First-principles data

With HSE06-D3(BJ)//r2SCAN+rVV10 with a CCSD(T) cluster correction, we obtain for the reaction O-SiH2Me* + H2O → O-SiHMe(OH)* + H2 (co-reactant's ligand exchange; following O-H* + SiH3Me → O-SiH2Me* + H2; the grafted Si is bonded to one O of the surface) on amorphous SiO2 with 4.1 OH per nm² (1.45 nm² cell) (remark: not checked against measurements; one patch of a glass that a learned potential made) an energy change on reactant adsorption (adsorbed minus separated) of -0.59 eV, an energy of reaction ΔE_r (reactants and products both separated) of -1.21 eV, a pre-desorption reaction energy E_rxn (vs. separated reactants) of -1.25 eV and an energy required to desorb the gaseous product of 0.04 eV.